rev-vdW-DF2 gives the surface reaction CHCHCHCHCH(ads) + O(ads) → CHCHCHCHC(ads) + OH(ads) on Co(0001) (remark: not checked against measurements) an energy of reaction with all species adsorbed separately of 0.13 eV.
LC-ωPBE-D3(BJ)/SMD//B3LYP-D4 predicts that the cleavage of the In–O bond by H$_2$O$_2$ (O–O bond retained) in water for the In(OH)F(H$_2$O)-OIn(OH)$_2$(H$_2$O) cluster model of In$_2$O$_3$ (explicit solvation by 3 extra H2O, etchant conc. 1 M, alternate mechanism to the lowest found, via initial addition of the new ligand to the metal) (remark: this method missed its lab check; the metal has fewer neighbors than in many solids, so may react far more easily than its film; the metal may hold too few waters; ωB97M-V's barriers on metals are below measured ones; forms with a further bridge, which can be much lower, were left out) has an effective activation Gibbs energy at 25 °C (maximum rise above the lowest preceding minimum, reactants included) of 47.9 kJ mol⁻¹.
scalar-relativistic ωB97M-V predicts that a two-atom system of uncharged V and Cr in free space (lowest state found, referenced to the free atoms) (remark: not checked against measurements) has an interatomic potential at 1.1 Å of 26.42 eV, an interatomic potential at 1.2 Å of 13.49 eV, an interatomic potential at 1.3 Å of 6.406 eV, an interatomic potential at 1.4 Å of 3.030 eV, an interatomic potential at 1.5 Å of 1.494 eV and an interatomic potential at 1.6 Å of 0.525 eV.
G0W0 from r²SCAN + r²SCAN relaxation energies predicts that interstitial Ti in HfO2 in P42/nmc (remark: a lower state may be missing; less sure for a partly filled d or f shell; a charge may not be stable; the host's gap may be too narrow; not converged with the cell's size; not checked against measurements) has a transition level ε(4+/3+) measured from the VBM of 3.57 eV.